Computed values

[r²SCAN+U] Na6Ni3Sn7O20 (P-1) (remark: the magnetic order is undecided): maximum magnetic moment on an individual atom = 1.69 μ_B, magnetisation μ_0M = 0.05 T, energy of the lowest non-ferromagnetic order relative to the ferromagnetic state = -1 meV per magnetic atom
[PBE] RbMn2S4 (P2/m): maximum magnetic moment on an individual atom = 2.43 μ_B, magnetisation μ_0M = 0.37 T, absolute DOS spin polarization at E_F = 100 %, energy of the lowest non-ferromagnetic order relative to the ferromagnetic state = -0.2 meV per magnetic atom
[PBE] CsGdS2 (R-3m): maximum magnetic moment on an individual atom = 6.89 μ_B, magnetisation μ_0M = 0.00 T, energy of the lowest non-ferromagnetic order relative to the ferromagnetic state = -4 meV per magnetic atom
[r²SCAN] NaThCoH6 (F-43m): maximum magnetic moment on an individual atom = 1.35 μ_B, magnetisation μ_0M = 0.00 T, energy of the lowest non-ferromagnetic order relative to the ferromagnetic state = -87 meV per magnetic atom
[r²SCAN] Mn2Fe2AuZn (P4/nmm): maximum magnetic moment on an individual atom = 3.85 μ_B, magnetisation μ_0M = 0.00 T, absolute DOS spin polarization at E_F = 0.0 %, energy of the lowest non-ferromagnetic order relative to the ferromagnetic state = -114 meV per magnetic atom
[r²SCAN+rVV10] Eu2IBrF2 (P4/nmm) (remark: the magnetic order is undecided): maximum magnetic moment on an individual atom = 6.77 μ_B, magnetisation μ_0M = 0.00 T, energy of the lowest non-ferromagnetic order relative to the ferromagnetic state = 0.0 meV per magnetic atom
[PBE] Cr3GeN (P-421m): maximum magnetic moment on an individual atom = 1.25 μ_B, magnetisation μ_0M = 0.12 T, absolute DOS spin polarization at E_F = 6 %
[r²SCAN] Cs2CuFeCl6 (Imm2): maximum magnetic moment on an individual atom = 3.85 μ_B, magnetisation μ_0M = 0.00 T, energy of the lowest non-ferromagnetic order relative to the ferromagnetic state = -18 meV per magnetic atom
[r²SCAN] Cs3MnBr5 (Cmcm): maximum magnetic moment on an individual atom = 4.41 μ_B, magnetisation μ_0M = 0.00 T, energy of the lowest non-ferromagnetic order relative to the ferromagnetic state = -41 meV per magnetic atom
[r²SCAN+U] ZnV2O4 (I41/a): maximum magnetic moment on an individual atom = 1.50 μ_B, magnetisation μ_0M = 0.00 T, energy of the lowest non-ferromagnetic order relative to the ferromagnetic state = -27 meV per magnetic atom; vs measured: ZnV2O4 (spinel): ordered moment 0.6 μB (for V, approximate, below Néel temperature)
[r²SCAN+U] NaMnSbO4 (P4/nmm): maximum magnetic moment on an individual atom = 4.14 μ_B, magnetisation μ_0M = 0.00 T, energy of the lowest non-ferromagnetic order relative to the ferromagnetic state = -101 meV per magnetic atom
[PBE] EuRu2Si2 (I4/mmm): maximum magnetic moment on an individual atom = 6.64 μ_B, magnetisation μ_0M = 0.92 T, absolute DOS spin polarization at E_F = 45 %, energy of the lowest non-ferromagnetic order relative to the ferromagnetic state = 22 meV per magnetic atom
[PBE] Mg2MnN3 (Cmc21): maximum magnetic moment on an individual atom = 1.47 μ_B, magnetisation μ_0M = 0.00 T, energy of the lowest non-ferromagnetic order relative to the ferromagnetic state = -6 meV per magnetic atom
[r²SCAN] Li2FeSi (F-43m): maximum magnetic moment on an individual atom = 2.78 μ_B, magnetisation μ_0M = 0.00 T, absolute DOS spin polarization at E_F = 0.0 %, energy of the lowest non-ferromagnetic order relative to the ferromagnetic state = -163 meV per magnetic atom
[r²SCAN] Fe11Co3Au2 (Pm-3m): maximum magnetic moment on an individual atom = 3.04 μ_B, magnetisation μ_0M = 2.16 T, absolute DOS spin polarization at E_F = 46 %, energy of the lowest non-ferromagnetic order relative to the ferromagnetic state = 228.8 meV per magnetic atom
[r²SCAN] La3RuO4N2 (Pc): maximum magnetic moment on an individual atom = 1.25 μ_B, magnetisation μ_0M = 0.00 T, energy of the lowest non-ferromagnetic order relative to the ferromagnetic state = -26 meV per magnetic atom